Computed values

compound; symmetry; case; observed; method; remark; result
gas-phase reaction Ti(CH3)2Cp2 → Ti(CH2)Cp2 + CH4; -; -; -; transition-state theory on CCSD(T)//PBE0-D3(BJ) with Lindemann falloff; the same calculation in ωB97M-V missed its lab check on main-group rates; log10 of the rate constant in s⁻¹ at 300 °C in 100 Pa of N₂ 1.8
orthorhombic zirconium disilicide; Cmcm, No. 63; (130) surface plane, outer planes as cut: Si/Zr/Si/Si at depths of 0.0/0.1/0.3/1.7 Å, axes: 3.7 × 14.8 × 3.7 Å; ZrSi2 (Cmcm): work function = 3.9 eV; rev-vdW-DF2; not checked against measurements; work function 3.86 eV
self-trapped holes (a peroxide at charge +2) in amorphous In-Zn oxide (In:Zn = 1:5); -; on atoms within a few Å of an O site at the top of the valence band, originally bonded to Zn at 1.94 Å, Zn at 1.99 Å, Zn at 2.03 Å, Zn at 2.06 Å; -; HSE06 (relaxed in HSE06); "a learned potential made the glass; not checked against measurements, and a related check on crystals missed; one site in one model; includes a lasting rearrangement of the glass"; "transition level ε(2+/0) measured down from the CBM 1.62 eV; transition level ε(2+/+) measured down from the CBM 1.25 eV; transition level ε(2+/0) measured from the VBM 0.59 eV; transition level ε(2+/+) measured from the VBM 0.96 eV"
aqueous C2H3O2S⁻; -; "singlet, protonated at thiol S; ligand, in any protonation state: thioglycolate"; -; ωB97M-V/SMD//B3LYP-D4 with 12 explicit outer waters; -; mean net charge of the outer water shell from IAO population analysis -0.35 e
a-SiO₂ slab with 4.1 surface OH per nm²; -; "reaction O-H* + HfCl4 → O-HfCl3* + HCl at a full inhibitor layer of butylphosphonic acid (bound by BuPO3H2 + OH* → PC4H10O3* + H2O; 3.4 per nm²), less one molecule per cell,, A = 1.45 nm² per cell"; -; HSE06-D3(BJ)//r²SCAN+rVV10; "not checked against measurements; one patch of a glass that a learned potential made; the slab has a lower form"; "apparent activation energy relative to the separated reactants -1.17 eV; reaction barrier from the adsorbed state 1.23 eV; ETS(inhibited) − ETS(uninhibited), each at its best site -0.44 eV; reaction energy from the separated reactants to the adsorbed products -1.22 eV; overall reaction energy, separated reactants to separated products -1.15 eV"
amorphous Al2O3 with 7.2 OH per nm²; -; "surface O atom (bonded to O and 2 Al; 1.9 Å below the adsorbate-free surface's top heavy atom) beside reacted XeF2 (split into Xe (with no bond to the surface) and 2 × F (on Al)), coverage 0.90 per nm²"; -; r²SCAN on r²SCAN+rVV10 geometries; "one small patch, and a learned potential made the glass; the surface is metastable, as it has a lower form; other products may be lower"; Bader effective charge of oxygen in the ground state -0.81 e
Mn₂(CO)₁₀(ads) on clean Cu(111); -; molecular adsorbate, areal density 0.67 nm⁻²; -; vdW-DF2; "the same calculation in r2SCAN+rVV10 missed its lab check; at best metastable, as a reacted form is lower in r2SCAN+rVV10"; adsorption energy, defined as E(adsorbate/surface) − E(surface) − E(free adsorbate) -0.43 eV
Ru(cod)(CO)3 adsorbed on Ru(0001); -; cod: 1,5-cyclooctadiene; -; RPBE//rev-vdW-DF2; "the same calculation in rev-vdW-DF2 missed its lab check; a ligand is bound by another atom than usual"; "energy of adsorption (negative = exothermic) -1.34 eV; formation energy ΔEf with respect to solid ruthenium and gaseous CH₄, H₂O and H₂ 14.11 eV"
SiH2(NMe2)2 adsorbed on a free monolayer of MoS2; -; coverage 0.72 per nm², intact; -; HSE06-D3//r²SCAN+rVV10; not checked against measurements; adsorption energy, defined as E(adsorbate/surface) − E(surface) − E(free adsorbate) -0.67 eV
H_i in amorphous InGaZnO₄ with a low mass density of 4.75 g/cm³; -; mean across sites; -; HISS; "a learned potential made the glass; not checked against measurements; in r2SCAN it would probably ionise first at some sites; a larger cell would probably lower r2SCAN's barrier at some sites"; lowest Eb, metal-bound H → OH, single hop, charge -1 1.44 eV
gaseous Ni(OH)(acac); -; name: (acetylacetonato)(hydroxo)nickel; -; ωB97M-V//ωB97X-D3(BJ); spin-contaminated; "C 2p component of the MO emptied upon vertical ionization 59 %; O 2p component of the MO emptied upon vertical ionization 35 %; root-mean-square radius of the orbital emptied on vertical ionisation 1.7 angstrom"
IrO₂I₂⁻(g) → IrO₂I(g) + I⁻(g); -; -; -; ωB97M-V//ωB97X-D3(BJ); not checked against measurements; dissociation energy at 0 K 1.55 eV